According to r2SCAN, B₂Co₆Ge in Immm has a net magnetization of 0.8 μ_B/atom.
According to r2SCAN+rVV10 shifted to the HSE06 gap, ordered Cs₂.₅K₀.₅Bi in P-6m2 has a refractive index n (λ → ∞) of 2.77, an optical dielectric constant of 7.66, a n at 589 nm of 2.22, a Δn (long-wavelength limit) of 0.096, an optical birefringence at 589 nm of 0.801 and an E_onset (direct absorption, α = 1/μm) of 0.71 eV.
At the r2SCAN+rVV10 level, Bi4MnSe7 in C2/m shows a conduction-band density-of-states effective mass of 0.22 m_e, a NC (300 K) of 2.6e+18 cm^-3, an energy separation to the next conduction band of the same spin of 0.36 eV, a hole mass of 1.2 m_e, a density-of-states mass md* for holes of 2.1 m_e and an effective valence band density of states (300 K) of 7.4e+19 cm^-3.
At the r2SCAN shifted to the HSE06 gap level, O₆SrTa₂ in P-31m shows an E_onset (direct absorption, α = 1/μm) of 6.09 eV, a calculated blueshift of the absorption onset from the bandgap of 0.03 eV, an E_onset (direct absorption, α = 10/μm) of 6.33 eV, a direct contribution to the absorption coefficient at 589 nm of 0.00 per μm and a η_max of an ideal 0.5 μm thick solar cell (direct transitions only) of 0.0 %.
According to r2SCAN+rVV10 shifted to the HSE06 gap, C8H20Cu4N2O18P4 in P-1 has a refractive index n (λ → ∞) of 1.66, an optical dielectric constant of 2.76, a n at 589 nm of 1.68, a Δn (long-wavelength limit) of 0.100, an optical birefringence at 589 nm of 0.110 and an Abbe no. of 39.
According to r2SCAN+rVV10, F₈H₂PdTl in P-1 has a H–F nearest-neighbor distance of 1.06 Å, a Pd–F nearest-neighbor distance of 1.97 Å and a Tl–F nearest-neighbor distance of 2.15 Å.
At the r2SCAN level, AgPdSr₃ in P2₁/c shows an unscreened plasma frequency of 2.31 eV, a √⟨v_F²⟩ of 3.54 ×10⁵ m/s, a figure of merit ρ0λ of 35.3 ×10⁻¹⁶ Ω m², a smallest principal plasma frequency of 1.87 eV, a largest intraband plasma frequency of 2.59 eV and a ρ × λ (best axis) of 29.0 ×10⁻¹⁶ Ω m².
At the r2SCAN+rVV10 level, Cs3NpCl6 in C2/m shows a calculated band gap Eg of 1.9 eV.
According to r2SCAN+rVV10, C₁₅H₁₂N₂O₂ in P-1 has an energy above the convex hull of 192 meV per atom, an atomization energy per atom of 5.26 eV per atom and a density of 1.43 g/cm3.
According to r2SCAN, ZrTiPd14 in P4/mmm has a mean atoms-in-molecules (AIM) basin volume for Zr of 11.9 Å^3, a mean atoms-in-molecules (AIM) basin volume for Ti of 9.5 Å^3 and a mean atoms-in-molecules (AIM) basin volume for Pd of 15.8 Å^3.
According to r2SCAN, CaF₈LiPu in C2 has an electron effective mass m* of 42.00 m_e.
At the r2SCAN+U level, CuMg₁₄MnO₁₆ in P4/mmm shows a Cu local moment of 0.50 μB and a Mn local moment of 3.98 μB.
According to r2SCAN shifted to the HSE06 gap, AmMgO₆RuSr in Pc has a c-axis refractive index at 589 nm of 2.87, a refractive index at 589 nm for light polarized along b of 3.01 and a refractive index at 589 nm normal to the bc plane of 3.31.
According to HSE06, La₃S₄Y in C2/m has a calculated band gap Eg of 0.0 eV.
At the HSE06 level, FeO₁₄P₄V in P1 shows a calculated band gap Eg of 2.3 eV.
At the r2SCAN level, Ca₁₆GaMg₁₂ in Cm shows a Mg–Mg nearest-neighbor distance of 3.06 Å, a Mg–Ga nearest-neighbor distance of 3.12 Å, a Ca–Ga nearest-neighbor distance of 3.20 Å, a Ca–Mg nearest-neighbor distance of 3.40 Å and a Ca–Ca nearest-neighbor distance of 3.45 Å.
According to r2SCAN, Hf6As2S in C2/m has a number of electrons in occupied 5d states per Hf atom of 3.2, a normalized first moment of the occupied Hf 5d projected density of states about EF of -2.25 eV, a number of electrons in occupied 4s states per As atom of 1.4, a normalized first moment of the occupied As 4s projected density of states about EF of -12.21 eV, a number of electrons in occupied 4p states per As atom of 3.7 and a normalized first moment of the occupied As 4p projected density of states about EF of -4.32 eV.
According to r2SCAN+U, FeMnO₈P₂ in Pmn2₁ has a bulk modulus of 53 GPa.
At the r2SCAN level, Pt₆RhRu₂ in C2/m shows an ε2 at 0.5 eV excluding the intraband (Drude) term of 233, an ε2 at 0.75 eV excluding the intraband (Drude) term of 141, an ε2 at 1 eV excluding the intraband (Drude) term of 89, an ε2 at 1.25 eV excluding the intraband (Drude) term of 58, an ε2 at 1.5 eV excluding the intraband (Drude) term of 41 and an ε2 at 2 eV excluding the intraband (Drude) term of 25.
According to r2SCAN, tin-119 Mössbauer spectra of AgPd₂Sn in Fm-3m has an isomer shift (IS) at the Sn site relative to CaSnO₃ or SnO₂ of 1.52 mm/s and a quadrupole splitting ΔEQ of Sn of 0.00 mm/s.
At the r2SCAN+rVV10 level, AgCl₂F₆Os in Cmmm shows a number of electrons in occupied 2p states per F atom of 5.5 and a fluorine 2p band centre (filled states only, valence band top at zero) of -4.51 eV.
According to r2SCAN, F₁₂Hf₃ORb₂ in R-3m has an absolute value of the nuclear quadrupole coupling constant of oxygen of 0.188 MHz and a highest ν_NQR(O) of 0.056 MHz.
According to HSE06, TaV3Te8 in P-6m2 has a calculated band gap Eg of 0.0 eV.
According to r2SCAN, AuGaPd₂Sc₄ in R-3m has an unscreened free-carrier plasma energy ħω_p of 4.74 eV, a minimum Drude plasma frequency over polarization directions of 4.30 eV, a lowest-energy plasmon of 12.48 eV, a −ε′/ε″ (633 nm) of 0.20, an opaque-surface solar absorptance α_sol of 43 % and a visible transmittance T_vis at a film thickness of 10 nm of 49 %.